At the HSE06 level, a vacancy of O next to a vacancy of Si in Si2N2O (Cmc21) (charge -1, spin 1/2, about C1 symmetry) shows a total spin population on the N atoms of 0.97 electrons, a total spin population on the O atoms of 0.00 electrons and a total spin population on the Si atoms of 0.03 electrons.